Computed values

tetragonal SrBaSbF (P4/nmm) was studied in r2SCAN (remark: without LO-TO splitting), where its highest zone-center phonon frequency equals 213 cm⁻¹.
Within PET-MAD-S 1.6 (machine-learned potential), tetragonal Tl2AsBi (I-42d) (remark: without LO-TO splitting) is found to have a highest zone-center phonon frequency of 172 cm⁻¹.
Within PBEsol, monoclinic GeSi7 (Cm) (on the lattice of SnSi7) (remark: without LO-TO splitting) is found to have a highest zone-center phonon frequency of 471 cm⁻¹.
Within PET-OMAD-S+D3(BJ) (machine-learned potential), monoclinic CaSr2BaTe4 (P2/m) (remark: without LO-TO splitting) is found to have a highest zone-center phonon frequency of 177 cm⁻¹.